{"formula": "monoclinic Mg2Cd4S4TeSe", "sg": "Cm, #8", "xc": "HSE", "ΔE_mix vs. P3m1 MgCd2S2Te and P3m1 MgCd2S2Se [meV atom⁻¹]": 2.180}